{"formula": "PtCd3Zn", "sg": "No. 166", "xc": "DFT (r2SCAN)", "calculated band gap Eg [eV]": 0.00}
{"formula": "Ge2RuI6", "sg": "C2/m", "xc": "DFT (r2SCAN)", "calculated band gap Eg [eV]": 0.40}
{"formula": "ErTa2B6", "sg": "No. 191", "xc": "DFT-PBE", "remark": "4f levels left out", "calculated band gap Eg [eV]": 0.00}
{"formula": "SmPd6In", "sg": "P4/mmm", "xc": "DFT (r2SCAN)", "remark": "4f levels left out", "calculated band gap Eg [eV]": 0.00}
{"formula": "Lu7Ir5Te8", "sg": "No. 38", "xc": "DFT (r2SCAN)", "calculated band gap Eg [eV]": 0.24}
{"formula": "KCl3", "sg": "No. 62", "xc": "r2SCAN+rVV10", "calculated band gap Eg [eV]": 2.89}
{"formula": "NaBeAs", "sg": "No. 129", "xc": "DD-r2SCANH with spin-orbit coupling", "calculated band gap Eg [eV]": 2.27}
{"formula": "NaCoSi", "sg": "No. 129", "xc": "DFT (r2SCAN)", "calculated band gap Eg [eV]": 0.00}
{"formula": "CaAl2C2", "sg": "No. 164", "xc": "DFT (r2SCAN)", "calculated band gap Eg [eV]": 1.12}
{"formula": "SiO2", "sg": "No. 40", "xc": "an optimally tuned hybrid", "calculated band gap Eg [eV]": 10.21, "experimental value": "SiO2 (phase not stated): band gap 9.0 eV (indirect)"}
{"formula": "La2TiSeS4", "sg": "No. 26", "xc": "r2SCAN+rVV10", "calculated band gap Eg [eV]": 0.11}
{"formula": "WMoSi4N8", "sg": "No. 187", "xc": "hybrid DFT (HSE06)", "calculated band gap Eg [eV]": 2.11}
{"formula": "scheelite-type KReO4", "xc": "DD-RSH-CAM with spin-orbit coupling", "calculated band gap Eg [eV]": 8.11}
{"formula": "WSeBr", "sg": "No. 216", "xc": "r2SCAN+D4", "calculated band gap Eg [eV]": 1.23}
{"formula": "Ba2TiNbS6", "sg": "P-6m2", "xc": "r2SCAN+rVV10", "calculated band gap Eg [eV]": 0.00}
{"formula": "Cs2Tl2SI2", "sg": "No. 139", "xc": "r2SCAN+rVV10", "calculated band gap Eg [eV]": 0.65}